Computed values

Within DFT-r2SCAN, Sc3IrGe3 (scandium iridium germanide) (space group Cmcm, no. 63) is found to have a reflectance (450 nm) of 43 %, a reflectance (550 nm) of 46 %, a reflectance (633 nm) of 45 % and a reflectance (650 nm) of 46 %.
Ca3ZnGa2 (space group Cmmm) was studied in DFT-r2SCAN, where its reflectance (450 nm) equals 56 %, its reflectance (550 nm) equals 60 %, its reflectance (633 nm) equals 64 % and its reflectance (650 nm) equals 65 %.
Within DFT-r2SCAN, intermetallic Sc2TaPd9 (space group P4/mmm, no. 123) is found to have a reflectance (450 nm) of 61 %, a reflectance (550 nm) of 61 %, a reflectance (633 nm) of 61 % and a reflectance (650 nm) of 60 %.
intermetallic Ca2TiIr3 (space group P63/mmc, no. 194) was studied in DFT-r2SCAN, where its reflectance (450 nm) equals 50 %, its reflectance (550 nm) equals 55 %, its reflectance (633 nm) equals 58 % and its reflectance (650 nm) equals 57 %.